near-interface oxygen vacancy in the Al2O3/Ga-terminated GaAs(001) stack, 0.1 Å into the amorphous Al2O3 from interface 1, the upper cation-terminated (001) face of GaAs against Al2O3 | HSE06 hybrid DFT (remark: one site in one model; one charge is only metastable; the glass itself may hold the carrier; includes a wider rearrangement of the stack; a lower structure may be missing; this method missed its lab check) | defect transition level (+2/+1) above EV of GaAs 1.61 eV
Ga substituting for As near the interface of HfO2 on GaAs(110), depth 5.2 Å into GaAs from interface 1 (top GaAs(110)/HfO2 interface), bonded to 4 Ga | HSE06 hybrid DFT (remark: one site in one model; this method missed its lab check) | defect transition level (+1/0) above EV of GaAs 0.05 eV | Ec − E(+1/0), GaAs 1.20 eV | Et − Ev (+1/0), a-HfO2 3.47 eV | CTL (+1/0) depth below the a-HfO2 CBM 2.08 eV | defect transition level (0/-1) above EV of GaAs 0.46 eV | Ec − E(0/-1), GaAs 0.79 eV